{"compound": "tin arsenide", "space_group": "I4mm, no. 107", "system": "neutral As on the Sn site (As_{Sn}), Sn-rich case, periodic cell with 32 atoms", "method": "WC", "remark": "doubtful: it includes the strain energy of another functional's geometry", "energy of formation [eV]": 0.75}
{"compound": "Ti4P3", "space_group": "I-43d, no. 220", "system": "neutral vacancy on the Ti sublattice (V_{Ti}), P-rich case, periodic cell with 28 atoms", "method": "r²SCAN+rVV10", "energy of formation [eV]": -0.09}
{"compound": "CsAuCdSe2", "space_group": "C2/m, no. 12", "system": "neutral vacancy on the Se sublattice (V_{Se}), 30-atom simulation cell, with respect to the elemental phases", "method": "r²SCAN+D4", "energy of formation [eV]": 1.97}
{"compound": "Sr2Ag3In4Sn", "space_group": "P-4m2, no. 115", "system": "neutral vacancy on the Ag sublattice (V_{Ag}) (5-fold site), 30-atom simulation cell, with respect to the elemental phases", "method": "r²SCAN+SOC", "remark": "doubtful: it includes the strain energy of another functional's geometry", "energy of formation [eV]": 0.80}
{"compound": "Co5Ni2Ge4", "space_group": "P3m1, no. 156", "system": "neutral Ge on the Co site (Ge_{Co}) (next to 1 Co, 6 Ge and 4 Ni), 33-atom simulation cell, with respect to the elemental phases", "method": "r²SCAN", "energy of formation [eV]": 0.26}
{"compound": "LaNiRhSn2", "space_group": "P4/nmm, no. 129", "system": "neutral vacancy on the Ni sublattice (V_{Ni}), 30-atom simulation cell, with respect to the elemental phases", "method": "r²SCAN", "energy of formation [eV]": 0.81}
{"compound": "HfZrSe3Te", "space_group": "Pm, no. 6", "system": "neutral vacancy on the Te sublattice (V_{Te}) (next to 2 Hf and 1 Zr), 24-atom simulation cell, with respect to the elemental phases", "method": "r²SCAN+D3(BJ)", "energy of formation [eV]": 3.10}
{"compound": "silver indium telluride", "space_group": "P-4m2, no. 115", "system": "neutral vacancy on the Ag sublattice (V_{Ag}), 32-atom simulation cell, with respect to the elemental phases", "method": "AM05", "remark": "doubtful: it includes the strain energy of another functional's geometry", "energy of formation [eV]": 0.64}